formula	symmetry	system	theory	result
NaLuS2	R-3m, no. 166	at a temperature of 300 K	r2SCAN	lattice contribution to the thermal conductivity 4.6 W/(m K); lattice contribution to thermal conductivity in the isotopically pure limit 4.6 W/(m K); κL at 100 nm grain size 3.3 W/(m K); lattice contribution to the thermal diffusivity 2.6 mm²/s; CV per unit volume 1.78 MJ/(m³ K); anharmonic linewidth/frequency (heat-capacity-weighted, %) 1.8
MgBe2Te3	Cc, no. 9	at a temperature of 300 K	r²SCAN+rVV10	lattice contribution to the thermal conductivity 15 W/(m K); lattice contribution to thermal conductivity in the isotopically pure limit 18 W/(m K); κL at 100 nm grain size 6.9 W/(m K); lattice contribution to the thermal diffusivity 11 mm²/s; CV per unit volume 1.41 MJ/(m³ K); anharmonic linewidth/frequency (heat-capacity-weighted, %) 0.53
Na5GeP3	P21/c	at 300 K	r2SCAN	lattice contribution to the thermal conductivity 0.84 W/(m K); lattice contribution to thermal conductivity in the isotopically pure limit 0.85 W/(m K); κL at 100 nm grain size 0.79 W/(m K); lattice contribution to the thermal diffusivity 0.47 mm²/s; CV per unit volume 1.81 MJ/(m³ K); anharmonic linewidth/frequency (heat-capacity-weighted, %) 4.3
AlSiP	R3m, no. 160	at a temperature of 600 K	r2SCAN	lattice contribution to the thermal conductivity 35 W/(m K); lattice contribution to thermal conductivity in the isotopically pure limit 35 W/(m K); κL at 100 nm grain size 18 W/(m K); lattice contribution to the thermal diffusivity 18 mm²/s; CV per unit volume 1.91 MJ/(m³ K); anharmonic linewidth/frequency (heat-capacity-weighted, %) 0.77
BaSr2Te3	P-3m1, no. 164	at a temperature of 300 K	r²SCAN+rVV10	lattice contribution to the thermal conductivity 6.8 W/(m K); lattice contribution to thermal conductivity in the isotopically pure limit 7.0 W/(m K); κL at 100 nm grain size 4.8 W/(m K); lattice contribution to the thermal diffusivity 6.5 mm²/s; CV per unit volume 1.04 MJ/(m³ K); anharmonic linewidth/frequency (heat-capacity-weighted, %) 0.86
Na2MnTe2	Ibam, no. 72	at a temperature of 300 K	r²SCAN+rVV10	lattice contribution to the thermal conductivity 1.3 W/(m K); lattice contribution to thermal conductivity in the isotopically pure limit 1.3 W/(m K); κL at 100 nm grain size 0.93 W/(m K); lattice contribution to the thermal diffusivity 0.94 mm²/s; CV per unit volume 1.40 MJ/(m³ K); anharmonic linewidth/frequency (heat-capacity-weighted, %) 3.7
Ag3InGa2Se6	I-4, no. 82	at a temperature of 300 K	r²SCAN+rVV10	lattice thermal conductivity κL in the a direction 0.49 W/(m K); lattice contribution to the b-axis thermal conductivity 0.49 W/(m K); lattice thermal conductivity κl in the c direction 0.43 W/(m K)
FeZr3F15	R-3c, no. 167	at a temperature of 300 K	r²SCAN+U	lattice contribution to the thermal conductivity 3.6 W/(m K); lattice contribution to thermal conductivity in the isotopically pure limit 3.6 W/(m K); κL at 100 nm grain size 3.0 W/(m K); lattice contribution to the thermal diffusivity 1.3 mm²/s; CV per unit volume 2.86 MJ/(m³ K); anharmonic linewidth/frequency (heat-capacity-weighted, %) 3.1
ordered Sr0.5Ca0.5Te0.5Se0.5	R3m, no. 160	at a temperature of 300 K	r²SCAN+rVV10	lattice contribution to the thermal conductivity 5.6 W/(m K); lattice contribution to thermal conductivity in the isotopically pure limit 5.8 W/(m K); κL at 100 nm grain size 3.9 W/(m K); lattice contribution to the thermal diffusivity 4.3 mm²/s; CV per unit volume 1.29 MJ/(m³ K); anharmonic linewidth/frequency (heat-capacity-weighted, %) 1.1
Ba2ZnSe3	Pnma	at 600 K	r²SCAN+rVV10	lattice contribution to the thermal conductivity 0.83 W/(m K); lattice contribution to thermal conductivity in the isotopically pure limit 0.84 W/(m K); κL at 100 nm grain size 0.74 W/(m K); lattice contribution to the thermal diffusivity 0.59 mm²/s; CV per unit volume 1.40 MJ/(m³ K); anharmonic linewidth/frequency (heat-capacity-weighted, %) 4.2
Sr3EuRhO6	R-3c, no. 167	at a temperature of 300 K	r2SCAN	lattice thermal conductivity κL in the a direction 3.6 W/(m K); lattice contribution to the b-axis thermal conductivity 3.6 W/(m K); lattice thermal conductivity κl in the c direction 6.0 W/(m K)
BaAl4Sb2O12	I4/m, no. 87	at a temperature of 600 K	r2SCAN	lattice thermal conductivity κL in the a direction 3.8 W/(m K); lattice contribution to the b-axis thermal conductivity 3.8 W/(m K); lattice thermal conductivity κl in the c direction 4.8 W/(m K)